Formula, Space group, System, Functional, Remark, Formation energy E_f [eV]
Rb2NbSeCl5, I4mm, "neutral Nb vacancy, 36-atom cell, from the pure elements", BEEF-vdW, doubtful: it includes the strain energy of another functional's geometry, 4.94
Hf5Bi4, #87, "neutral Hf monovacancy (VHf) (13-fold site), Bi-rich limit, 27-atom supercell", DFT (PBEsol), -, 1.37